We ran r2SCAN-D4 on the −0.5% strained MOF Cd(pyz)2NbOF₅ and found that its binding energy of CO₂ is 44.6 kJ/mol, its binding energy of C₂H₂ is 45.7 kJ/mol and its xenon binding strength is 31.1 kJ/mol.